{"compound": "Ni2CuSc3", "space_group": "P4/mmm", "method": "r2SCAN", "phonon-limited resistivity at 300 K [μΩ cm]": 13.3}
{"compound": "AgAuSr2", "space_group": "P4/mmm", "method": "r2SCAN", "phonon-limited resistivity at 300 K [μΩ cm]": 15.2}
{"compound": "CdPtV6", "space_group": "Pm-3", "system": "on the lattice of V6PtIn", "method": "r2SCAN", "remark": "doubtful", "phonon-limited resistivity at 300 K [μΩ cm]": 145.0}
{"compound": "TiRhIr2Al8", "space_group": "P4/mmm", "method": "PBEsol", "phonon-limited resistivity at 300 K [μΩ cm]": 72.7}
{"compound": "Cu3ZrS4", "space_group": "P-43m", "system": "on the lattice of TiCu3S4", "method": "r2SCAN", "phonon-limited resistivity at 300 K [μΩ cm]": 103.1}
{"compound": "VTi3C2Si2", "space_group": "Pm", "method": "PBEsol", "phonon-limited resistivity at 300 K [μΩ cm]": 29.3}
{"compound": "V2Pd", "space_group": "Fmmm", "method": "PBEsol", "phonon-limited resistivity at 300 K [μΩ cm]": 31.8}
{"compound": "Co2Si2Ge", "space_group": "P-3m1", "system": "on the lattice of Co2Ga2Ge", "method": "PBEsol", "phonon-limited resistivity at 300 K [μΩ cm]": 42.4}
{"compound": "Zn5CuPt2", "space_group": "I4/mmm", "method": "PBEsol", "phonon-limited resistivity at 300 K [μΩ cm]": 9.7}
{"compound": "Nb4TaHfN6", "space_group": "P-6m2", "method": "r2SCAN", "phonon-limited resistivity at 300 K [μΩ cm]": 35.2}
{"compound": "CdScY", "space_group": "I4mm", "method": "r2SCAN", "remark": "doubtful", "phonon-limited resistivity at 300 K [μΩ cm]": 132.0}
{"compound": "Sc4Al3", "space_group": "P6/mmm", "method": "PBEsol", "phonon-limited resistivity at 300 K [μΩ cm]": 52.3}
{"compound": "Al3Pt2", "space_group": "P-3m1", "method": "r2SCAN", "phonon-limited resistivity at 300 K [μΩ cm]": 6.0}
{"compound": "Al2InBaGe", "space_group": "Imm2", "method": "PBEsol", "phonon-limited resistivity at 300 K [μΩ cm]": 31.7}
{"compound": "Ga2Cu5Au", "space_group": "I4/mmm", "method": "r2SCAN", "phonon-limited resistivity at 300 K [μΩ cm]": 7.0}
{"compound": "ordered W0.5Mo0.5Ge2", "space_group": "C2/m", "method": "PBEsol", "phonon-limited resistivity at 300 K [μΩ cm]": 34.2}